Formula  Symmetry  System  Theory  Remark  Result
CuAu-ordered AlInAs<sub>2</sub>  -  +1.6% strain applied along the [110] axis  PBEsol  -  minimum optical phonon frequency ω<sub>min</sub> at the Γ point (imaginary modes negative) 68.51 cm⁻¹
HfSeS  P-3m1  +1.5% biaxial strain in the (0001) plane  PET-MAD-S 1.6+D3(BJ) (machine-learned potential)  -  minimum optical phonon frequency ω<sub>min</sub> at the Γ point (imaginary modes negative) 14.70 cm⁻¹
TaMoN<sub>2</sub>  C2/m  -  PET-MAD-S 1.6 (machine-learned potential)  -  minimum optical phonon frequency ω<sub>min</sub> at the Γ point (imaginary modes negative) 92.87 cm⁻¹
Sn<sub>2</sub>GeSiO<sub>8</sub>  Cmm2  -  PBEsol  -  minimum optical phonon frequency ω<sub>min</sub> at the Γ point (imaginary modes negative) 131.7 cm⁻¹; average electronic part of the relative permittivity 4.334; polarization-averaged long-wavelength refractive index 2.082
TiNbSi<sub>4</sub>  Amm2  -  PBE  -  minimum optical phonon frequency ω<sub>min</sub> at the Γ point (imaginary modes negative) 141.9 cm⁻¹
PbSrHf2O6  I-42m  -  MACE-MPA-0 (machine-learned potential)  -  minimum optical phonon frequency ω<sub>min</sub> at the Γ point (imaginary modes negative) -78.90 cm⁻¹
PbTe  -  sheet  LDA  -  minimum optical phonon frequency ω<sub>min</sub> at the Γ point (imaginary modes negative) 34.60 cm⁻¹
KNaVF<sub>6</sub>  F-43m  -  MACE-MPA-0 (machine-learned potential)  -  minimum optical phonon frequency ω<sub>min</sub> at the Γ point (imaginary modes negative) 17.32 cm⁻¹
Cu2TiSnO6  R3  -  MACE-MPA-0 (machine-learned potential)  -  minimum optical phonon frequency ω<sub>min</sub> at the Γ point (imaginary modes negative) 89.39 cm⁻¹
MoSSe  -  two-dimensional crystal, biaxial strain ε<sub>∥</sub> = -1.5%  PET-OMat-S (machine-learned potential)  -  minimum optical phonon frequency ω<sub>min</sub> at the Γ point (imaginary modes negative) 130.4 cm⁻¹
HfTaSi<sub>8</sub>C<sub>10</sub>  Cm  -  PET-OMat-S (machine-learned potential)  -  minimum optical phonon frequency ω<sub>min</sub> at the Γ point (imaginary modes negative) 122.6 cm⁻¹
Rb2PtGe2  P-3m1  -  LDA  -  minimum optical phonon frequency ω<sub>min</sub> at the Γ point (imaginary modes negative) 23.39 cm⁻¹
GaCu2Zn  P4/mmm  on the lattice of NiCu2Zn  SevenNet-l3i5 (machine-learned potential)  -  minimum optical phonon frequency ω<sub>min</sub> at the Γ point (imaginary modes negative) 137.6 cm⁻¹
ScInN<sub>2</sub>  R-3m  (0001) in-plane biaxial strain of -2%  PBE  -  minimum optical phonon frequency ω<sub>min</sub> at the Γ point (imaginary modes negative) 131.8 cm⁻¹; average electronic part of the relative permittivity 9.021
BaAl<sub>2</sub>ZrO<sub>6</sub>  Imm2  -  SevenNet-0 (machine-learned potential)  -  minimum optical phonon frequency ω<sub>min</sub> at the Γ point (imaginary modes negative) -192.0 cm⁻¹
Hf<sub>2</sub>Si<sub>3</sub>C<sub>5</sub>  P3m1  +3% biaxial strain in (11-20), no Poisson relaxation  PBEsol  -  minimum optical phonon frequency ω<sub>min</sub> at the Γ point (imaginary modes negative) 27.19 cm⁻¹
delta′-NbN  P6<sub>3</sub>/mmc  -  PBE  -  minimum optical phonon frequency ω<sub>min</sub> at the Γ point (imaginary modes negative) 165.2 cm⁻¹
Th<sub>3</sub>Si<sub>2</sub>  P4/mbm  (100) in-plane biaxial strain of +1%  SevenNet-l3i5 (machine-learned potential)  -  minimum optical phonon frequency ω<sub>min</sub> at the Γ point (imaginary modes negative) 54.89 cm⁻¹
AgBiO2  C2/c  on the lattice of NaBiO2  MACE-MPA-0 (machine-learned potential)  -  minimum optical phonon frequency ω<sub>min</sub> at the Γ point (imaginary modes negative) 52.64 cm⁻¹
Nb<sub>6</sub>As<sub>5</sub>P  C2  -  PBEsol  -  minimum optical phonon frequency ω<sub>min</sub> at the Γ point (imaginary modes negative) 117.9 cm⁻¹
VCr<sub>2</sub>N<sub>3</sub>  R32  -  SevenNet-l3i5 (machine-learned potential)  -  minimum optical phonon frequency ω<sub>min</sub> at the Γ point (imaginary modes negative) 200.7 cm⁻¹
ScLuO<sub>3</sub>  P3m1  at a pressure of 10 GPa  SevenNet-0 (machine-learned potential)  -  minimum optical phonon frequency ω<sub>min</sub> at the Γ point (imaginary modes negative) 144.3 cm⁻¹
TiSi  Cmmm  -  LDA  -  minimum optical phonon frequency ω<sub>min</sub> at the Γ point (imaginary modes negative) 131.8 cm⁻¹
Sr<sub>6</sub>PbSnO<sub>2</sub>  P4/mmm  -  MACE-MPA-0+D3(BJ) (machine-learned potential)  -  minimum optical phonon frequency ω<sub>min</sub> at the Γ point (imaginary modes negative) 63.28 cm⁻¹
TaRuO<sub>4</sub>  Cmmm  -  PBE  doubtful  minimum optical phonon frequency ω<sub>min</sub> at the Γ point (imaginary modes negative) 43.76 cm⁻¹
Si<sub>2</sub>C<sub>3</sub>  I-4m2  -1.2% strain applied along the [001] axis  PBEsol  -  minimum optical phonon frequency ω<sub>min</sub> at the Γ point (imaginary modes negative) 225.2 cm⁻¹
Pd2GeSi  Pmn21  -  PBE  -  minimum optical phonon frequency ω<sub>min</sub> at the Γ point (imaginary modes negative) 90.08 cm⁻¹
Ga<sub>2</sub>PAs  Pm  -  PET-OMat-S (machine-learned potential)  -  minimum optical phonon frequency ω<sub>min</sub> at the Γ point (imaginary modes negative) 55.55 cm⁻¹
inverse perovskite Sc<sub>3</sub>AlC  -  -  PBEsol  -  minimum optical phonon frequency ω<sub>min</sub> at the Γ point (imaginary modes negative) 186.7 cm⁻¹
Ba<sub>2</sub>TiSiO<sub>6</sub>  Fm-3m  -  rigid-ion Morse (force field)  -  minimum optical phonon frequency ω<sub>min</sub> at the Γ point (imaginary modes negative) 123.5 cm⁻¹
PbSe  Cmcm  +2.4% strain along the [100] axis, no transverse cell relaxation  GFN1-xTB (tight binding)  doubtful: it relaxed to a cell whose proportions differ from the given one's by over 8%  minimum optical phonon frequency ω<sub>min</sub> at the Γ point (imaginary modes negative) -34.01 cm⁻¹
InAlAsSb  R3m  -1% strain applied along the [0001] axis  PET-OMAD-S (machine-learned potential)  -  minimum optical phonon frequency ω<sub>min</sub> at the Γ point (imaginary modes negative) 42.35 cm⁻¹